Calculated properties

HSE06 with spin–orbit coupling predicts that monoclinic Ag2HgGeS4 [Pc, monoclinic] has an intrinsic conductivity normalised by the relaxation time τ at 900 K of 0.00043 ×10¹⁸ per Ω m s.
r²SCAN with spin–orbit coupling gives tetragonal Pd5GaP [P4/mmm, tetragonal] (remark: The undoped crystal's own electrons and holes change the coefficient by 10 μV/K or more up to 10²⁰ per cm³ at 300 K, up to 10²¹ at 600 K and up to 10²¹ at 900 K, and the second set's often at heavier doping and lower temperature too. Those values, of which some even have their sign reversed, hang on the overlap, and on giving electrons and holes the same relaxation time. r2SCAN can close a real gap) an intrinsic electrical conductivity in the a direction divided by the relaxation time at 300 K of 170 ×10¹⁸ per Ω m s, an intrinsic electrical conductivity in the a direction divided by the relaxation time at 600 K of 180 ×10¹⁸ per Ω m s, an intrinsic electrical conductivity in the a direction divided by the relaxation time at 900 K of 180 ×10¹⁸ per Ω m s, a σ_c/τ (undoped, 300 K) of 250 ×10¹⁸ per Ω m s, a σ_c/τ (undoped, 600 K) of 250 ×10¹⁸ per Ω m s and a σ_c/τ (undoped, 900 K) of 250 ×10¹⁸ per Ω m s.
r²SCAN with spin–orbit coupling predicts that proustite silver thioarsenite has an intrinsic conductivity normalised by the relaxation time τ at 900 K of 0.0021 ×10¹⁸ per Ω m s.
HSE06 with spin–orbit coupling gives monoclinic Ge2SeS [P2_1/m, monoclinic] an intrinsic conductivity normalised by the relaxation time τ at 900 K of 0.0016 ×10¹⁸ per Ω m s.